Simulation summary

We ran r2SCAN on the (0 1 0) surface plane of orthorhombic Sr-Ni-Ga compound Sr3Ni2Ga3 (space group Cmcm, no. 63) and found that its r2SCAN-calculated energy of nondissociative adsorption of H2O is -0.95 eV. When the (0 0 1) surface plane of tetragonal Ba8Bi4O3 (barium bismuth oxide) (space group I4/mmm, no. 139) is calculated with r2SCAN, the r2SCAN-calculated energy of nondissociative adsorption of H2O is -0.62 eV.